Computed values

Al at the coincidence interface of Mo(110) with TiN(001), substituting on the most compressed Mo site, one solute atom per 0.84 nm², matched at 12:10 surface cells, rotated by 26.2°, TiN strained by -1.9% and -4.1% | r²SCAN (remark: not checked against measurements; an idealized interface, with no sites tried inside the TiN) | segregation energy from a substitutional site in bulk Mo (negative if bound) 0.10 eV
SiH4(ads) on C54-TiSi2(111) (Si-term., 10.3 Cl/nm² preadsorbed), supercell area of 1.36 nm² | rev-vdW-DF2 (remark: this method missed its lab check on clean surfaces; the surface itself rearranges; the layer rearranges into a lower form than its reference; the layer has a lower arrangement that the search missed; may include a further rebuilding of the surface) | adsorption energy (negative if bound) -0.20 eV
NH2/NH3-terminated AlN(0001), with NH2 on 3/4 and NH3 on 1/4 of the topmost Al atoms, reaction N-H* + Hf(MeCp)2Me2 → N-Hf(MeCp)2Me* + CH4 (with that N pulled off the surface in the product's settled form, so that the unit has no bond to the surface; Hf(MeCp)2Me2 = dimethylbis(methylcyclopentadienyl)hafnium), lateral cell area 1.00 nm², under 10 Pa of gas | transition-state theory on r2SCAN+rVV10 (remark: this method missed its lab check on sticking probabilities; a product has no bond to the surface, and might desorb; the polar slab has an unscreened field; the saddle covers only part of the step) | log10 of the reverse rate constant in s⁻¹ (250 °C) -3.7
[VOF3(H2O)2](aq) + HF(aq) = [VOF3(HF)(H2O)](aq) + H2O | LC-ωPBE-D3(BJ)/SMD//B3LYP-D4 with no outer waters (remark: not checked against measurements, and ωB97M-V/SMD's mean absolute error on binding constants is 8.1 log units) | log10 of the equilibrium constant at 25 °C -2.8
metal-ferroelectric-metal stack of (001)-oriented P4mm PbTiO3 and Pt(001) electrodes at zero bias, 17 cation layers, PbO-terminated, -3% biaxial strain, fcc Pt strained to match the film, abrupt interfaces, single domain | HSE06 band edges on the r2SCAN+rVV10 line-up (remark: this method missed its lab check) | electron barrier (interface that the polarization points away from) 2.22 eV | electron barrier (interface that the polarization points toward) 1.43 eV | hole barrier (interface that the polarization points away from) 0.78 eV | hole barrier (interface that the polarization points toward) 1.58 eV
the gas-phase ligand exchange TiCl4 + SiH2I2 → TiCl3I + SiH2ClI | r2SCAN-D4//ωB97X-D3(BJ) (remark: not checked against measurements) | reaction enthalpy at 298 K -3.3 kJ/mol
InGaZnO4 (amorphous, initially clean) + 6.9 H(ads) per nm², 1.16 nm² supercell | RPBE//r2SCAN+rVV10 (remark: a rebuilt layer, which a real surface needn't reach; one patch of a glass that a learned potential made) | shift of the vacuum level from the unmodified surface (against the potential deep in the slab) -0.47 eV
adsorbed AlFI on Al/Ni-terminated NiAl(110) | r2SCAN+rVV10//rev-vdW-DF2 (remark: the same calculation in rev-vdW-DF2 missed its lab check) | formation energy (against Al(s), HF(g), HI(g) and H2(g)) -3.94 eV
bare Rh(111) slab, C atom (in C2H5; bonded to 3 H and C) of reacted ZnEt2 (split into C2H5Zn (on Rh) and C2H5 (on Rh)), at a coverage of 1.01/nm² | PBEsol ΔSCF on r2SCAN+rVV10 geometries (remark: not checked against measurements; other products may be lower) | core-level C 1s binding-energy shift (relative to C bonded to 3 H and C in gaseous ZnEt2, after adding the adsorbate-free surface's work function) -1.05 eV
gaseous MoCl4(PMe3)2, name: tetrachlorobis(trimethylphosphine)molybdenum | ωB97M-V//ωB97X-D3(BJ) | Mo 4d share of the extra electron's orbital in the relaxed anion 72 % | Cl 3p share of the extra electron's orbital in the relaxed anion 24 % | root-mean-square radius of the extra electron's orbital in the relaxed anion 1.6 Å
TiAs in P63/mmc, r2SCAN structure | LAK | ballistic conductance per area (across the (0001) plane) 0.250 ×10¹⁵ S/m² | ballistic conductance per area (across the (10-10) plane) 0.331 ×10¹⁵ S/m² | ballistic conductance per area (across the (11-20) plane) 0.340 ×10¹⁵ S/m² | ballistic conductance per area (across the (10-11) plane) 0.328 ×10¹⁵ S/m²
bare Mo(110) slab, C atom (in C4H12NSi; bonded to 3 H and Si; C-Si 1.90 Å) of reacted SiMe3(NMe2) (split into C4H12NSi (on Mo) and CH3 (on Mo)), at a coverage of 0.89/nm² | RPBE ΔSCF on r2SCAN+rVV10 geometries (remark: its lab check passed, but had no case like this; other products may be lower) | core-level C 1s binding energy (from the Fermi level, calibrated to one measured line) 284.22 eV
a single W adatom on Cu(100) with Al in a quarter of its top layer | r2SCAN+rVV10 (remark: not checked against measurements; the adatom is metastable, as it's lower once it enters or rearranges the surface; functionals disagree on its spin; the added element's arrangement is assumed) | hopping diffusion barrier in the easiest direction 0.735 eV
β-Si3N4(0001) functionalized with NH2 at 6.0/nm² and NH at 6.0/nm², band of the N-H stretch of hydrogen-bonded NH2 bonded to two Si (the lower in wavenumber of 2 such; one mode per cell) at the reacting site after the step N-H* + MoCl5 → N-MoCl4* + HCl, 1.5 nm² surface cell | PBEsol (remark: the product may have lower forms) | mean length of the stretching bonds 1.082 Å
C in Fd-3m, N on C's site next to O on C's site, in its lowest form at each charge | HSE06 | change in formation energy at a hydrostatic volume change of -1.5% (charge 0) 162 meV | change in formation energy at a hydrostatic volume change of +1.5% (charge 0) -161 meV | change in formation energy at -2% biaxial strain in the (001) plane in the most favourable orientation (charge 0) 73 meV | change in formation energy at +2% biaxial strain in the (001) plane in the most favourable orientation (charge 0) -540 meV | change in formation energy at -1% strain under uniaxial stress along [110] in the most favourable orientation (charge 0) -108 meV | change in formation energy at +1% strain under uniaxial stress along [110] in the most favourable orientation (charge 0) -173 meV
hydroxylated α-Al2O3(0001) surface with 15.3 bridging OH groups per nm², C atom (in C6H15O3Si; bonded to 3 H and C; one of 3 alike) of the adsorbed product of the step O-H* + Si(OEt)4 → O-Si(OEt)3* + EtOH, at a coverage of 0.73/nm² | r2SCAN+rVV10 (remark: the product may have lower forms) | bond length C-H 1.09 Å | bond length C-C 1.51 Å | height above the adsorbate-free surface's top heavy atom 3.3 Å